Simulation summary

According to r2SCAN+SOC, holes in Sr2CaS3 (P-3m1) has a thermopower S with 1e+18 carriers/cm³ at 900 K of 716 μV K⁻¹, a thermopower S with 1e+19 carriers/cm³ at 900 K of 518 μV K⁻¹, a thermopower S with 1e+20 carriers/cm³ at 900 K of 323 μV K⁻¹ and a thermopower S with 1e+21 carriers/cm³ at 900 K of 150 μV K⁻¹.

According to r²SCAN, Pb3Zn3(TeO6)(PO4)2 (P321) has a static dielectric constant of 19.8.

At the r²SCAN level, monoclinic PrTaO4 (P2_1/c, #14) (at T = 600 K) shows a κ_ph ∥ a of 1.3 W/mK, a b-direction phonon thermal conductivity k_ph of 1.8 W/mK and a lattice part of the thermal conductivity along c of 2.5 W/mK.

According to r2SCAN+rVV10, orthorhombic Si(NH3)2F4·2NH3 (Cmce, #64) (remark: without LO-TO splitting) has a highest optical phonon frequency at Γ of 3556 cm-1.